According to rev-vdW-DF2 with HSE06 band edges, a Zr_C center in zincblende CSi (with the pure elements as reservoirs) (remark: not converged with the cell's size; not checked against measurements) has a formation energy with Fermi level in mid gap of 8.00 eV and a most stable charge with Fermi level in mid gap of 2 e. According to DFT-HSE06, a Si_B center in c-BP (with the pure elements as reservoirs) (remark: not checked against measurements) has a formation energy with Fermi level in mid gap of 1.96 eV, a most stable charge with Fermi level in mid gap of 1 e and a formation energy with Fermi level at valence band top (charge +1) of 0.98 eV. According to r²SCAN with HSE06 band edges, a Fe_Cu center in Cu2O (space group Pn-3m, No. 224) (with the pure elements as reservoirs) (remark: not checked against measurements) has a formation energy with Fermi level in mid gap of 0.19 eV and a most stable charge with Fermi level in mid gap of 1 e. At the DFT-HSE06 level, a La_W center in 2H-Se2W (with the pure elements as reservoirs) (remark: a hybrid suits this metal reservoir poorly; not checked against measurements) shows a formation energy with Fermi level in mid gap of 0.88 eV, a most stable charge with Fermi level in mid gap of -1 e, a formation energy with Fermi level at valence band top (charge -1) of 1.64 eV and a formation energy with Fermi level at valence band top (charge -3) of 3.88 eV.